Simulation summary

| formula | symmetry | system | theory | remark | result |
|---|---|---|---|---|---|
| gold dialuminide (AuAl2) | Fm-3m | Na at the Au position | RPBE on r²SCAN geometries | not checked against measurements | heat of solution of sodium (references: bulk Na and bulk Au) 4.25 eV |
| Mo(110), with half a layer of O in threefold hollows (2×1) | - | Si atom (bonded to 3 H and N) of intact adsorbed SiH3(NMe2), coverage 0.89 per nm² | RPBE ΔSCF on r²SCAN+rVV10 geometries | not checked against measurements; at best metastable, as a reacted form is lower | core-level Si 2p3/2 binding-energy shift (relative to Si bonded to 3 H and N in gaseous SiH3(NMe2), after adding the adsorbate-free surface's work function) -1.01 eV |
| the aqueous cleavage of the Si-Si bond of Si(SiH3)F2-SiH3 (a cluster model of silicon) by HF2⁻ | - | 6 further explicit waters, etchant at 1 mol/L, associative path | ωB97M-V/C-PCM//B3LYP-D4 | this method missed its lab check; in ωB97M-V/SMD it lies below a neighboring minimum, so is no barrier from that side | relative Gibbs energy of TS4 (2 H transfers, 25 °C, separated reactants taken as zero) 26.6 kJ mol⁻¹ |
| amorphous In-Ga oxide (In:Ga = 1:2) | - | O atom (neighbours Ga at 1.85 Å (which has 4 O), In at 2.17 Å (6 O), Ga at 2.21 Å (5 O), In at 2.28 Å (6 O); 3.78 Å from the defect) at an O vacancy holding one H (charge +1; as H on metal; the missing O was bonded to 3 Ga; nearest metals Ga at 1.9 Å, Ga at 2.3 Å, Ga at 2.7 Å, Ga at 2.9 Å and Ga at 2.9 Å) | HSE06 ΔSCF on r²SCAN geometries | not checked against measurements; a learned potential made the glass; without the cell's charged background, about 0.2 eV higher per unit of positive charge | O 1s core-level shift (CLS) from the mean O binding energy in the pristine film -0.13 eV |
| Hf0.5Zr0.5O2 (polar orthorhombic Pca2₁) doped with Ho on 18.8% of the cation sublattice and charge-balanced by vacancies on 4.69% of O sites | - | unstressed, one Hf13Zr13Ho6O61 special quasi-random structure, single-domain, long axis labelled 1, positive 3 along the polarization relative to the fluorite parent phase | r²SCAN+rVV10 | the polar phase is strongly distorted; a more distorted form of the stress-free polar phase is lower | elastic stiffness coefficient C33, clamped-ion contribution 425 GPa |
| amorphous In-Ga oxide (In:Ga = 3:1) | - | O atom (bonded to 2 In and 1 Ga; 2.80 Å from the defect) at an O vacancy holding two H (charge +2; as one H on metal and a hydroxyl; the missing O was bonded to 2 In and 2 Ga; nearest metals Ga at 1.8 Å, In at 2.4 Å, Ga at 2.4 Å, In at 2.4 Å and Ga at 3.4 Å) | r2SCAN | such values missed their lab check; a learned potential made the glass | oxygen-17 quadrupolar coupling C_Q 4.83 MHz; EFG asymmetry parameter η 0.15 |
| P interstitial in a-Ti42Si8N50 | - | relaxation started from the biggest holes in the network, averaged over sites | r2SCAN | a learned potential made the glass | Bader charge of P at the saddle point of the lowest-barrier hop -0.67 e; volume assigned to phosphorus by Bader partitioning at the transition state of the lowest-activation-energy hop 20.6 Å3; μ(P) at the saddle point, lowest-barrier hop 0 μ_B; nearest-neighbor distance of P at the saddle point of the lowest-barrier hop 2.04 Å |
| bare ZrN(100) | - | ordered monolayer of the carboxylic acid C7H6O2 (R-COOH → RCOO* + ½ H2, R = phenyl), 4.77 molecules per nm², 2 per cell | rev-vdW-DF2 | this kind of calculation missed its lab check; such changes were mostly too negative | Φ_coated − Φ_uncoated -0.25 eV |